HSE gives a Ba2 O6 Te1 Zn1(10-11) slab [R-3m, rhombohedral] (a half-occupied layer of Te termination above ZnO2, from the bulk band edges) an ionization potential of 6.2 eV. r²SCAN gives a Sc4 Se1 Te1(10-1) slab [P2_1/m, monoclinic] (Te termination above Sc) a moment within spheres of topmost atoms (Sc) of 0.33 μB.